First-principles data

According to DFT (r2SCAN), neutral antisite Ga on the In sublattice (site 1 of 3) in In5Ga2As7 (I-4m2, #119) (28-atom cell) has an average displacement of first-nearest-neighbor atoms away from the defect site of -0.139 Å and a max. displacement of host atoms of 0.147 Å.
At the PET-OMat-S (machine-learned potential) level, a neutral vanadium-site vacancy (next to 2 S, 2 Se and 8 V) in V5Se2S2 (C2/m, #12) (27-atom cell, from the pure elements) shows an energy of formation of 1.41 eV.